Simulation summary

We ran GFN1-xTB (tight binding) on beta-Si3N4 in P63/m (-2% biaxial strain in the (10-10) plane) and found that its hole mass (harmonic mean over directions) is 1.715 m_e, its energy relative to the unstrained cell is 10.06 meV/atom and its mean in-plane stress, positive in tension is -7.239 GPa. We ran GGA-PBEsol on ordered Hf$_{0.5}$Ti$_{0.5}$O$_2$ in Pnc2 ((001) in-plane biaxial strain of +2.4%) and found that its hole mass (harmonic mean over directions) is 1.450 m_e, its energy relative to the unstrained cell is 14.35 meV/atom and its mean in-plane stress, positive in tension is 8.545 GPa. We ran GGA-PBE on vacancy-ordered double perovskite K$_2$PtBr$_6$ (remark: doubtful) and found that its hole mass (harmonic mean over directions) is 1.222 m_e. We ran GGA-PBEsol on InBAl$_4$N$_6$ in P3m1 and found that its hole mass (harmonic mean over directions) is 0.748 m_e.